formula	symmetry	case	method	remark	result
Fm-3m PbTe(100) on P41212 TeO2(101)	-	-	r²SCAN+rVV10 with HSE06 band edges	-	valence offset (film less substrate) 2.33 eV; conduction offset (film less substrate) -1.41 eV
YMgPt	P-62m	partner: Mg(0001)	r2SCAN	-	work of adhesion to Mg(0001) by r2SCAN 1.56 J/m²; wetting ratio with Mg(0001) by r2SCAN 1.28
La0.5Bi0.5ScO3/K0.5Na0.5SbO3 on GdScO3(001)	-	-	a dielectric-dependent hybrid + spin-orbit coupling	this method failed a lab check: barrier for electrons	electron barrier from the first layer into the second -3.08 eV
V(110) on Ta2O5(100) (B-type pentoxide structure)	-	-	r²SCAN+rVV10	-	spacing 1.20 Å
LaCuO3 (10-14)/PrHg (110)	-	-	r²SCAN+rVV10	-	work of separation 4.47 J/m²; shortest distance across 2.22 Å; contact potential 2.65 eV
ScN (100) deposited on PtS2 (0001)	-	-	r²SCAN+rVV10 with HSE06 band edges	-	valence offset (film less substrate) 0.878 eV; conduction offset (film less substrate) 0.601 eV
La2BiO2 (103)/Si (110), lattice match 4	-	-	r²SCAN+rVV10	-	shortest distance across 1.70 Å; interface dipole -1.41 eV
Pt (111)/P2O5 (100)	-	-	r²SCAN+rVV10	-	shortest distance across 2.41 Å; interface dipole 0.611 eV
Pm-3m TmAu(110) on Fm-3m ZrN(100)	-	-	r²SCAN+rVV10	-	work of separation 1.83 J/m²; shortest distance across 2.35 Å; contact potential 1.45 eV
Sb (0001)/CaI2 (0001)	-	-	r²SCAN+rVV10	this method failed a lab check: work of separation	work of separation 0.215 J/m²
TaMoC	Pnma	-	r2SCAN	-	volume 13.0 Å³ per atom
tetragonal GeO2 (100)/GeS (100)	-	-	r²SCAN+rVV10	-	work of separation 0.316 J/m²; shortest distance across 2.98 Å; interface dipole 0.755 eV